DFT results

[PET-OMat-S (machine-learned potential)] Zr3S2Se2Te2 (space group P3m1), P3m1 order with 26% unlike pairs (remark: doubtful: it includes the strain energy of another functional's geometry): energy relative to the P3m1 ordering with 16% unlike pairs = -16.51 meV per atom